Calculated properties

crystal & space group & functional & remark & alloy formation enthalpy from the Pbam parent compounds Cd2SnO4 and Cd2SiO4 [meV/atom] \\
\hline
SnCd4SiO8 & P2/m & DFT-HSE06 & doubtful: the cell and its end members may not have kept one structure & 23.20 \\